Simulation summary

We ran r2SCAN+rVV10//rev-vdW-DF2 on solid C9H27PSi3 (SMILES C[Si](C)(C)P([Si](C)(C)C)[Si](C)(C)C) (molecular crystal, space group P21/c, 4 formula units per primitive cell) (remark: the same calculation in rev-vdW-DF2 missed its lab check on differences between like compounds) and found that its static energy of sublimation ΔE_sub, phonons and molecular vibrations excluded is 91.1 kJ mol⁻¹ and its latent heat of sublimation at 298 K is 87.5 kJ mol⁻¹.
We ran r2SCAN+rVV10 on a Cl atom (in Cl3Hf; bonded to Hf) of reacted HfCl4 (split into Cl3Hf (on Mo and O) and Cl (on Mo)) on O(2×1)/Mo(110) with threefold-hollow adsorption at θ_O = 0.5 (coverage 0.89 per nm²) (remark: other products may be lower) and found that its Cl–Hf bond length is 2.33 angstrom and its vertical position with respect to the top non-H surface atom prior to adsorption is 3.6 angstrom.
We ran scalar-relativistic r2SCAN on an isolated system of one neutral titanium atom and one neutral manganese atom (lowest electronic state found, the interaction energy over the bare nuclei's repulsion) (remark: not checked against measurements; r2SCAN's free Ti atom has a configuration that isn't the lowest in CCSD(T)) and found that its interatomic screening function at 0.8 Å separation is 0.0155, its interatomic screening function at 0.9 Å separation is 0.00985, its interatomic screening function at 1 Å separation is 0.00621, its interatomic screening function at 1.1 Å separation is 0.00373, its interatomic screening function at 1.2 Å separation is 0.00204 and its interatomic screening function at 1.3 Å separation is 0.000957.
We ran rev-vdW-DF2 on AlCl3 adsorbed on (110)-oriented, Al/Ni-terminated NiAl after predeposition of 12.8 Al atoms per nm² (0.94 nm² cell) and found that its q_Bader(ads) is -1.10 e, its adsorption-induced work function shift Δφ is 0.51 eV and its highest harmonic vibrational frequency of the adsorbate is 494 cm-1.
We ran HSE on a Si vacancy (V_Si) in zircon (ZrSiO4) (charge -3, spin 1/2, about Cs symmetry, nucleus: O with 1 Si at 1.62 Å and 2 Zr at 2.27 to 2.28 Å, 2.23 Å from the atom with the most spin) (remark: this charge is never the stable one) and found that its local p-channel spin population (PAW-sphere projection) is 0.065 electrons.
When the reaction Hf-N-H* + AlMe3 → Hf-N-AlMe2* + CH4 (next cycle's ligand exchange; following N-H* + HfCl4 → N-HfCl3* + HCl and then N-HfCl3* + NH3 → N-HfCl2(NH2)* + HCl and then N-HfCl2(NH2)* + NH3 → N-HfCl(NH2)2* + HCl and then N-HfCl(NH2)2* + NH3 → N-Hf(NH2)3* + HCl; the grafted Hf is bonded to one N and two NH2 of the surface) on β-Si3N4(0001) bearing 6.0 NH2 groups and 6.0 NH groups per nm² (1.50 nm² cell) is calculated with transition-state theory on RPBE//r2SCAN+rVV10 (remark: r2SCAN+rVV10 missed its lab check on barriers), the log10 of the gas-surface reaction rate in s⁻¹ per free site at a reactant gas pressure of 1 Torr and 400 °C is -4.4, the base-10 logarithm of the rate constant (s⁻¹) at 100 °C, with the adsorbed state as the initial state is -3.2, the base-10 logarithm of the rate constant (s⁻¹) at 200 °C, with the adsorbed state as the initial state is 0.1, the base-10 logarithm of the rate constant (s⁻¹) at 300 °C, with the adsorbed state as the initial state is 2.2 and the base-10 logarithm of the rate constant (s⁻¹) at 400 °C, with the adsorbed state as the initial state is 3.7.
When an O atom (bonded to 2 In and 1 Ga; 3.95 Å from the defect) at an O vacancy (charge 0; the missing O was bonded to 3 In and 1 Zn; nearest metals In at 1.7 Å, Zn at 2.0 Å, In at 2.5 Å, In at 2.9 Å and In at 2.9 Å) in InGaZnO4 (amorphous, low density, 5.53 g/cm³) is calculated with LAK on r2SCAN geometries (remark: such values missed their lab check; a learned potential made the glass), the C_Q (e²qQ/h) of ¹⁷O is 4.50 MHz.
When HF-mediated Si–O cleavage in the Si(OH)3-OAs(OH)2 model of arsenic-doped oxide in aqueous solution (3 further explicit waters, etchant at 1 mol/L, associative path) is calculated with r2SCAN-D4/SMD//B3LYP-D4 (remark: this method missed its lab check), the activation free energy at 25 °C (largest rise from the reactants or any earlier minimum) is 40.7 kJ mol⁻¹ and the base-10 logarithm of the per-bond Eyring rate in s⁻¹ at 25 °C and an etchant concentration of 1 mol L⁻¹ is 5.7.